compound	case	theory	remark	result
gallium-doped wurtzite Al0.75Sc0.25N (33.3% of cation sites)	stress-free, single Al20Ga16Sc12N48 special quasirandom structure, lowest-barrier path found without constraints for polarization reversal in 48 formula units	r2SCAN+rVV10	not checked against measurements	switching barrier 84.4 meV per formula unit
polar Pca2₁ phase of HfO2 with 6.25 cat.% Al and compensating vacancies on 1.56% of O sites	(001) film, +1% biaxial strain, Hf30Al2O63 SQS cell, homogeneous polarization switching via the tetragonal phase	PBEsol	not checked against measurements; the tetragonal structure is no minimum here, so the path may pass by others	switching barrier 42.3 meV per formula unit; energy of the reversed state relative to the start, with the dopants left in place 32.3 meV per formula unit; spontaneous polarization (half the charge switched along c) 41.6 μC/cm²
lanthanum-doped wurtzite Al0.67Sc0.33N (16.7% of cation sites)	(0001)-oriented film at -3% epitaxial strain, biaxial, one Al24Sc16La8N48 special quasirandom structure, uniform switching through the hexagonal layered (h-BN-type) phase	LDA	not checked against measurements	switching barrier 351.7 meV per formula unit; energy of the reversed state relative to the start, with the dopants left in place 1.7 meV per formula unit; spontaneous polarization (half the charge switched along c) 113.4 μC/cm²
Ge-doped polar orthorhombic Hf0.5Zr0.5O2 (Pca2₁) with Ge on 6.25% of cation sites	(111) film, -2% biaxial strain, Hf15Zr15Ge2O64 SQS cell, homogeneous polarization switching via the tetragonal phase	HSE06 on r2SCAN+rVV10 geometries	not checked against measurements; the path passes a structure below both polar states; the tetragonal structure is distorted	switching barrier 10.6 meV per formula unit
indium-doped wurtzite Al0.67Sc0.33N (4.17% of cation sites)	cell relaxed to zero stress, single Al30Sc16In2N48 SQS, all units switched together via the layered hexagonal phase	HSE06 on r2SCAN+rVV10 geometries	not checked against measurements	switching barrier 94.2 meV per formula unit
Ti-doped polar orthorhombic Hf0.5Zr0.5O2 (Pca2₁) with Ti on 9.38% of cation sites	stress-free, single Zr15Hf14Ti3O64 special quasirandom structure, collective polarization reversal through the Pbcm intermediate with oxygen crossing the cation planes	PBEsol	not checked against measurements	switching barrier 132.0 meV per formula unit; energy of the reversed state relative to the start, with the dopants left in place 1.0 meV per formula unit; spontaneous polarization (half the charge switched along c) 70.7 μC/cm²
polar Pca2₁ phase of HfO2 with 12.5 cat.% Dy and compensating vacancies on 3.12% of O sites	stress-free, single Hf28Dy4O62 special quasirandom structure, collective polarization reversal through the Pbcm intermediate with oxygen crossing the cation planes	LDA	not checked against measurements	switching barrier 176.4 meV per formula unit; energy of the reversed state relative to the start, with the dopants left in place 21.8 meV per formula unit; spontaneous polarization (half the charge switched along c) 70.5 μC/cm²
polar orthorhombic (Pca21) ZrO2	(111) film at 0% biaxial strain, uniform polarization reversal with the polar and spacer layers swapping roles	LDA	not checked against measurements	switching barrier 39.8 meV per formula unit; spontaneous polarization (half the charge switched along c) 56.4 μC/cm²
In/Ta co-substituted Pca2₁ Hf0.5Zr0.5O2 (In on 3.12% of cation sites, Ta on 3.12% of cation sites)	stress-free, one SQS (Hf15Zr15InTaO64), homogeneous switching, polar layers become spacers and spacers become polar	r2SCAN+rVV10	not checked against measurements; another path to the same state is lower	switching barrier 87.1 meV per formula unit
polar Pca2₁ phase of HfO2 with 3.12 cat.% Sr and compensating vacancies on 1.56% of O sites	uniform cation-plane-crossing switching path through Pbcm (oxygen crosses), (111) film, ε_biax = -3%, one quasirandom Hf31SrO63 cell	r2SCAN	not checked against measurements	switching barrier 142.9 meV per formula unit; energy of the reversed state relative to the start, with the dopants left in place -2.4 meV per formula unit; spontaneous polarization (half the charge switched along c) 64.7 μC/cm²
ZrO2, polar orthorhombic Pca21 structure, O sublattice 4.69% vacant with no charge compensation	polarization flipped uniformly in a stress-free Zr32O61 cell, Pbcm route with oxygen moving to the other side of the cation planes	HSE06 on r2SCAN+rVV10 geometries	not checked against measurements	switching barrier 137.4 meV per formula unit
polar Pca2₁ phase of ZrO2 with 6.25 cat.% Gd and compensating vacancies on 1.56% of O sites	uniform cation-plane-crossing switching path through Pbcm (oxygen crosses), (001) film, ε_biax = -3%, one quasirandom Zr30Gd2O63 cell	r2SCAN+rVV10	not checked against measurements	switching barrier 111.6 meV per formula unit; energy of the reversed state relative to the start, with the dopants left in place 19.3 meV per formula unit; spontaneous polarization (half the charge switched along c) 69.2 μC/cm²